First-principles data

K₃NaCa(CN₂)₃ in R3̄m
functional: r2SCAN meta-GGA
magnetization M: 0.0 μB per atom

ZnBe3Te4 in I212121
functional: r2SCAN meta-GGA
magnetization M: 0.0 μB per atom

ZrVGe in I4/mmm
functional: r2SCAN meta-GGA
magnetization M: 0.0 μB per atom

Ni₂Be₃Si in P31m
functional: r2SCAN meta-GGA
magnetization M: 0.0 μB per atom

HgCdAs2P2 in P41
functional: r2SCAN meta-GGA
magnetization M: 0.0 μB per atom

Mg₂ZnN₂ in I4/mmm
functional: HSEsol
magnetization M: 0.0 μB per atom

Co₇NiSi₁₆ in Fm3̄m
functional: r2SCAN meta-GGA
magnetization M: 0.0 μB per atom

LiRhTiO₄ in Imma
functional: r2SCAN meta-GGA
magnetization M: 0.0 μB per atom

Ca₃Hg₃Sb₄ in Cmc2₁
functional: r2SCAN meta-GGA
magnetization M: 0.0 μB per atom

corundum-type cobalt sesquioxide
functional: r²SCAN+U
magnetization M: 0.0 μB per atom

Be₃Hf₂O₇ in P4̄2₁m
functional: r2SCAN meta-GGA
magnetization M: 0.0 μB per atom

orthorhombic MgSiN2 in Pna21
functional: r2SCAN meta-GGA
magnetization M: 0.0 μB per atom

ScGaO₃ in R3̄
functional: r²SCANh
magnetization M: 0.0 μB per atom

AlTi₃N₄ in Pm3̄m
functional: r2SCAN meta-GGA
magnetization M: 0.0 μB per atom

WRe₂Si in Fm3̄m
functional: HSE06 hybrid DFT
magnetization M: 0.0 μB per atom

Na₄(CN)₂(CN₂) in I4̄2d
functional: r2SCAN meta-GGA
magnetization M: 0.0 μB per atom

Hg₉Al₂Ge₄F₂₄ in P1̄
functional: r²SCAN+D4
magnetization M: 0.0 μB per atom

Li₇NbO₆ in R3
functional: r2SCAN meta-GGA
magnetization M: 0.0 μB per atom

SrZnSbAs in I4/mmm
functional: r²SCAN+rVV10
magnetization M: 0.0 μB per atom

ThNiSn in Pnma
functional: r2SCAN meta-GGA
magnetization M: 0.0 μB per atom

SiSF₈ in Cmm2
functional: HSE06+D3
magnetization M: 0.0 μB per atom

Pb₂MnO₄ in P4̄2₁c
functional: r²SCAN+U
magnetization M: 0.0 μB per atom

TlPbCuSiO4 in P21
functional: r²SCAN+U
magnetization M: 0.0 μB per atom

Li3Zr2TiRh3Sn2Ge in Imm2
functional: r²SCAN+rVV10
magnetization M: 0.0 μB per atom